Computed values

SnInNiPd (space group P4mm, tetragonal), -3.6% uniaxial strain along [001] by SOGGA => mean atomic volume 16.8 Å3/atom
Be2Sn2P3Bi (space group C2, monoclinic) by rVV10 => mean atomic volume 22.9 Å3/atom